DFT results

1. orthorhombic Si₂CN₄(100) surface [Aea2, no. 41], 11.1 Å film: PET-MAD-S 1.6+D3(BJ) (machine-learned potential) surface energy per unit area 1.5 J/m²
2. rock-salt lithium iodide(110) surface, 4.3 Å film: DFT (PBE) surface energy per unit area 0.1 J/m²
3. tetragonal TiCoNiSi₆(100) surface [I4mm, no. 107], 5.4 Å film: SevenNet-0 (machine-learned potential) surface energy per unit area 1.1 J/m²
4. tetragonal GaAl₂As₃(100) surface [I4̄m2, no. 119], 6.0 Å film: r2SCAN+D3(BJ) (remark: doubtful: it includes the strain energy of another functional's geometry) surface energy per unit area 1.0 J/m²
5. rhombohedral MgCdSTe(112̄0) surface [R3m, no. 160], 6.5 Å film: RPBE+D3 (remark: doubtful: it includes the strain energy of another functional's geometry) surface energy per unit area 0.4 J/m²
6. L11 NiCu(101̄0) surface [R3̄m, no. 166], 5.8 Å film: optB86b-vdW (remark: doubtful: it includes the strain energy of another functional's geometry) surface energy per unit area 2.3 J/m²
7. tetragonal iridium(IV) oxide(110) surface [P4₂/mnm, no. 136], 12.6 Å film: DFT (PBE) (remark: doubtful: it includes the strain energy of another functional's geometry) surface energy per unit area 1.4 J/m²
8. tetragonal WGeSi(110) surface [I4mm, no. 107], 9.3 Å film: PET-OMat-S (machine-learned potential) surface energy per unit area 1.7 J/m²
9. ZrTiSi2 [Pmc21], (010) surface, 15.4 Å film: DFT (LDA) (remark: doubtful: it includes the strain energy of another functional's geometry) surface energy per unit area 2.8 J/m²
10. orthorhombic NaLiO₈Cl₂(010) surface [Amm2, no. 38], 10.2 Å film: DFT (PBE) surface energy per unit area 0.1 J/m²
11. TiBi2AlO6 [R-3], (11-20) surface, 11.1 Å film: PET-OMAD-S (machine-learned potential) surface energy per unit area 0.4 J/m²
12. LaNi2Ge2 [I4/mmm], (100) surface, 4.2 Å film: AM05 surface energy per unit area 1.5 J/m²
13. orthorhombic WNb(010) surface [Cmmm, no. 65], 13.7 Å film: DFT (PBE) surface energy per unit area 2.6 J/m²
14. Li2AgPb [F-43m], (110) surface, 7.0 Å film: DFT (LDA) (remark: doubtful: it includes the strain energy of another functional's geometry) surface energy per unit area 0.8 J/m²
15. trigonal Ti₂HfCN₂(101̄0) surface [P3̄m1, no. 164], 5.4 Å film: DFT (r2SCAN) surface energy per unit area 3.1 J/m²
16. monoclinic AgCuAl(100) surface [C2/m, no. 12], 6.6 Å film: PET-OMat-S (machine-learned potential) surface energy per unit area 1.1 J/m²
17. CrCTe [Pmn21], (100) surface, 5.1 Å film: AM05 (remark: doubtful: it includes the strain energy of another functional's geometry) surface energy per unit area 0.8 J/m²
18. CsGeBr2Cl [Cm], (010) surface, 16.0 Å film: PET-MAD-S 1.6+D3(BJ) (machine-learned potential) surface energy per unit area 0.2 J/m²
19. α-PbO2-type GeO2 [Pbcn], (001) surface, 7.2 Å film: DFT (PBE) (remark: doubtful: it includes the strain energy of another functional's geometry) surface energy per unit area 1.2 J/m²
20. B2 NiAl [Pm-3m], (110) surface, 6.1 Å film: DFT (LDA) (remark: doubtful: it includes the strain energy of another functional's geometry) surface energy per unit area 2.0 J/m²
21. WMo2Si6 [C222], (001) surface, 6.6 Å film: DFT (PBE) surface energy per unit area 2.0 J/m²
22. monoclinic ordered NiGe₀.₅Si₀.₅(100) surface [P2₁, no. 4], 13.7 Å film: DFT (PBEsol) surface energy per unit area 0.8 J/m²
23. orthorhombic CoFe(010) surface [Cmmm, no. 65], 11.9 Å film: DFT (PBE) (remark: doubtful: it includes the strain energy of another functional's geometry) surface energy per unit area 2.3 J/m²
24. monoclinic Fe₂Co₄Ni(100) surface [C2/m, no. 12], 9.9 Å film: PET-OMat-S (machine-learned potential) surface energy per unit area 2.6 J/m²